Computed values

| Formula | Symmetry | Functional | Result |
|---|---|---|---|
| Ba$_2$InGa$_7$ | P$\bar{4}$m2 | r²SCAN | absorption of a small sphere in water (400 to 700 nm) 11 μm²/μm³; absorption of a small sphere in water (700 to 1350 nm) 4.7 μm²/μm³ |
| (H$_3$O)SbF$_6$ | I2$_1$3 | r2SCAN+rVV10 shifted to the HSE06 gap | onset of direct absorption at 10 per μm 8.29 eV; direct absorption at 589 nm 0.00 per μm; efficiency of an ideal solar cell 0.5 μm thick by direct absorption 0.0 % |
| Mg$_3$Pd$_2$Hg$_3$ | P$\bar{6}$2m | r²SCAN | calculated band gap 0.00 eV |
| Cs$_2$PdIrO$_6$ | P$\bar{3}$m1 | r²SCAN | mean Bader basin volume (Cs) 35.2 Å³; mean Bader basin volume (Pd) 11.7 Å³; mean Bader basin volume (Ir) 11.0 Å³; mean Bader basin volume (O) 15.4 Å³ |